With r2SCAN+rVV10, we obtain for Bi3In3Se8 (R-3m) a volume of 29.9 Å^3/atom.
With DFT (r2SCAN), we obtain for the TcBe3(21-30) surface (P63/mmc) a work function of 5.06 eV.
With r2SCAN+U, we obtain for Mg13Ni4VO18 (C2/m) a volume of 9.3 Å^3/atom.
With DFT (r2SCAN), we obtain for FeAl3Si2 (Pbcn) a B_0 of 126 GPa.
Calculations on ThCu2Si2 (I4/mmm) with DFT (r2SCAN) yield a B_0 of 138 GPa.
Calculations on Al2SiS2 (R3m) with r2SCAN+D4 yield a volume of 21.7 Å^3/atom.
Calculations on the TaMo2O8(201) surface (Cm) with r2SCAN+U+rVV10 yield a γ_surf of 0.78 J/m².
With DFT (r2SCAN), we obtain for BaGd3YSi3O13 (P63) a ΔH_f of -3.50 eV atom⁻¹.
With DFT (r2SCAN), we obtain for Ti2Pt3AuAl14 (I4mm) a volume of 16.7 Å^3/atom.
Calculations on B3C17 (R-3) with DFT (r2SCAN) yield a magnetic moment per atom of 0.00 μB per atom.
Calculations on LaAg4Sc3S8 (P3m1) with DFT (r2SCAN) yield a magnetic moment per atom of 0.00 μB per atom.
Calculations on a (130) slab of Ti2O3 (dititanium trioxide) (Immm) (on: cation) with r2SCAN+U yield a cation-site NH3 adsorption energy of -1.06 eV.
Calculations on a neutral vacancy on the gallium sublattice in TaW2Ga2B4 (Immm) (under gallium-rich conditions) with DFT (r2SCAN) yield a ΔE_f of -0.29 eV.
Calculations on CeTi7O16 (Cm) with DFT (r2SCAN) yield a calculated electronic band gap of 1.82 eV.
Calculations on Sc2NiAl4Ge2 (I4/mmm) with DFT (r2SCAN) yield a density of 4.40 g/cm3, an E_hull (compound itself excluded from the hull) of -2 meV/atom, an E_coh of 4.49 eV atom⁻¹ and a density of states at the Fermi level of 0.31 per eV per atom.
Calculations on Sr4ThB10C10 (P4/m) with DFT-PBEsol yield a volume of 11.3 Å^3/atom.